Computed values

compound  case  functional  remark  result
amorphous SiO₂ with a surface Si-CH₃ density of 4.1 nm⁻²  O atom (in a molecule with no bond to the surface; bonded to C and Si; one of 3 alike) of intact adsorbed SiPh(OMe)3, θ = 0.69 nm⁻²  HSE06 ΔSCF on r2SCAN+rVV10 geometries  its lab check passed, but had no case like this; one small patch, and a learned potential made the glass  O 1s XPS peak position on a binding-energy scale zeroed at the adsorbate-free surface's vacuum level and calibrated with one measured line 536.99 eV; O 1s BE shift from the substrate signal -0.29 eV
clean m-HfO₂(1̄11)  O atom (in C2H3O2; bonded to C, and to Hf of the surface; one of 2 alike) of reacted acetic acid (split into C2H3O2 (on Hf) and H (on O)), θ = 0.76 nm⁻²  r2SCAN ΔSCF on r2SCAN+rVV10 geometries  its lab check passed, but had no case like this; other products may be lower  O 1s XPS peak position on a binding-energy scale zeroed at the adsorbate-free surface's vacuum level and calibrated with one measured line 537.28 eV; O 1s BE shift from the substrate signal 1.79 eV; O 1s XPS shift due to initial-state effects, measured from the substrate's own peak 0.66 eV; final-state contribution to the O 1s core-level shift relative to the substrate peak 1.13 eV